Computed values

At the r²SCAN level, Au2Zn3Sn2 (space group P63/mmc) shows a permittivity at 633 nm (ε1) of -15 and a permittivity at 633 nm (ε2) of 33.
According to r²SCAN, YAuGe (space group P-62m) has a permittivity at 633 nm (ε1) of 9.1 and a permittivity at 633 nm (ε2) of 21.